Simulation summary

Within transition-state theory on optB88-vdW//r²SCAN+rVV10 (no better than guessing on published processes), the initial uptake of bis(2,4-dimethylpentadienyl)ruthenium after the inhibitor acetic acid (100 Pa; a layer with a one-molecule gap in each cell wherever it stays) on clean (0001) surface of ruthenium in comparison with amorphous SiO2 bearing 4.1 OH per square nanometer (precursor pressure of 10 Pa) (remark: r2SCAN+rVV10 missed its lab check on sticking probabilities; first steps on ideal surfaces, not a film's selectivity; one patch of a glass that a learned potential made; the slab has a lower form; this approach missed its lab check on selectivity; uptake on Ru(0001) is rough; uptake on SiO2 may be too low) is found to have an orders of magnitude by which uptake on Ru(0001) is faster than on SiO2 at 150 °C of -2.4.
Within CCSD(T)//PBE0-D3(BJ), the gas-phase reaction PH2(SiMe3) → PH2 + SiMe3 is found to have a bond dissociation enthalpy at 298 K of 312.0 kJ mol⁻¹.
Within r²SCAN on HSE06 geometries, La on Zr's site in monoclinic ZrO2 (P21/c) (charge 0, spin 1/2, about C1 symmetry, nucleus: Zr with 7 O at 2.03 to 2.47 Å, 2.05 Å from the atom with the most spin) (remark: a lower, rearranged state exists; the isotropic part lacks core polarization; in a test radical the isotropic part was over 25% off the all-electron value) is found to have a ⁹¹Zr anisotropic hyperfine coupling constant b (A∥ = a + 2b) of 0.72 MHz.
Within rev-vdW-DF2, the step in which adsorbed WOCl4 and adsorbed SiH3 react to give adsorbed WOCl3 and adsorbed SiH3Cl on Si-terminated tetragonal WSi2(112) (remark: further bonds break past the saddle) is found to have a tungsten-chlorine distance in the activated complex (bond being broken) of 2.42 angstrom, a forming Cl-Si bond distance at the TS of 2.62 angstrom, a transition-state imaginary-mode wavenumber with immobile slab atoms, sign dropped of 157 cm-1, a Bader charge on the adsorbate in the transition state (net) of -1.67 e and a ZPE correction to the forward barrier of -0.05 eV.
RuO3(OH)_ads on ruthenium (10-15) was studied in rev-vdW-DF2 (remark: this method missed its lab check), where its formation energy referenced to solid Ru and gas-phase H2O and H2 equals -0.67 eV.
the gas-phase dissociative electron attachment e⁻ + RuCl2(CO)4 → RuCl(CO)4 + Cl⁻ was studied in ωB97M-V//ωB97X-D3(BJ) (remark: not checked against measurements), where its E_th (thermochemical, 0 K) equals -0.39 eV.
Within r²SCAN on r²SCAN+rVV10 geometries, a surface Ga atom (bonded to 3 O, and to Cl of the adsorbate; 1.1 Å below the adsorbate-free surface's top heavy atom) beside reacted MoO2Cl2 (split into ClMoO2 (on O) and Cl (on Ga)) on a-InGaZnO4 (6.9 OH/nm²) (adsorption density 0.86 nm⁻²) (remark: one small patch, and a learned potential made the glass; the surface is metastable, as it has a lower form; other products may be lower) is found to have a ground-state Bader charge of Ga of 1.83 e and a Ga Bader charge (core-hole state, incl. hole charge) of 2.20 e.
dissociative electron attachment to gas-phase ZrF4(AsH3) yielding F⁻ and ZrF3(AsH3) was studied in PBE0-D3(BJ)//ωB97X-D3(BJ) (remark: not checked against measurements), where its E_th (thermochemical, 0 K) equals 3.33 eV.
An In atom (bonded to 6 O; 3.88 Å from the defect) at an O vacancy (charge 0; the missing O was bonded to 4 In; nearest metals In at 2.1 Å, In at 2.2 Å, In at 2.6 Å, In at 2.7 Å and Zn at 3.3 Å) in amorphous ternary oxide containing indium and zinc in a mole ratio of 5 to 1 was studied in r2SCAN meta-GGA (remark: such values missed their lab check, which had only other elements; a learned potential made the glass; the structure isn't a minimum in HSE06), where its ¹¹⁵In nuclear quadrupole coupling constant (C_Q) equals 154 MHz and its asymmetry η_Q of the quadrupole coupling tensor equals 0.88.
The nickel interstitial in rhombohedral germanium telluride was studied in HSE06 hybrid DFT (remark: a lower state may be missing; this method missed its lab check on levels), where its 0–0 transition energy for electron capture starting from charge state +1 equals 0.45 eV and its reorganisation energy λ for electron capture by a centre of charge +1 equals 0.41 eV.
the gas-phase ion-pair formation e⁻ + GaH3(NMe3) → GaH3⁻ + NMe3⁺ + e⁻ was studied in ωB97M-V//ωB97X-D3(BJ) (remark: not checked against measurements), where its E_th (thermochemical, 0 K) equals 8.53 eV.
Within rev-vdW-DF2, the elementary step H2O* + Br* → HBr* + OH* on Mo(321) (remark: not checked against measurements) is found to have a reaction energy for separately adsorbed reactants and products of 1.01 eV.
a Si dangling bond (backed by two O and one Si) near the interface of SiO2 on Si0.75Ge0.25(110) strained to Si (1.4 Å into the amorphous SiO2 from interface 1, total charge 0, reaction: Si-H + HF → Si-F + H2) was studied in HSE06 + transition-state theory with a kT/h prefactor (remark: one path at one site in one model; not checked against measurements), where its log10 of the zero-point-energy-corrected forward reaction frequency in Hz (s⁻¹) at 125 °C equals -5.0 and its log10 of the zero-point-energy-corrected forward reaction frequency in Hz (s⁻¹) at 400 °C equals 2.6.
a near-interface O dangling bond bonded to two Hf for a-HfO2 on 1L-MoS2 (1.2 Å deep in a-HfO2, measured from interface 1) was studied in HSE06+D3(BJ) (remark: one site in one model; the glass itself may hold the carrier; this method missed its lab check; includes rebonding), where its ΔQ (+1/-1) equals 15.8 amu^½ Å.
Within r²SCAN+rVV10 + harmonic transition-state theory on rescaled rev-vdW-DF2 geometries and vibrations, inward oxygen diffusion at TiSi2(111) (C54 phase, Si-terminated) (axes a < b < c, the most weakly bound atom of an adsorbed layer of 10.3 O atoms/nm² (7 per cell), with the others left on the surface, from its most stable site up to 2.15 Å deep to that 2.15 to 4.3 Å deep) (remark: not checked against measurements; the clean surface is partly reconstructed; metastable, as a structure with another adatom moved lies lower; rough, as the saddle is mainly a motion of other atoms) is found to have a decadic logarithm of the 200 °C rate coefficient in s⁻¹ of -7.8, a decadic logarithm of the 300 °C rate coefficient in s⁻¹ of -4.2 and a decadic logarithm of the 400 °C rate coefficient in s⁻¹ of -1.7.
Within HSE06 hybrid DFT, substitutional tin (Sn_Ga) with additional hydrogen near the a-Al2O3/a-InGaZnO4 heterointerface (0.6 Å deep in a-InGaZnO4, measured from interface 1) (remark: one site in one model; one charge is only metastable; the glass itself may hold the carrier; includes a wider rearrangement of the stack; this method missed its lab check) is found to have a trap energy E_T − E_V for the +2/0 transition, with respect to the a-InGaZnO4 valence band of 2.71 eV.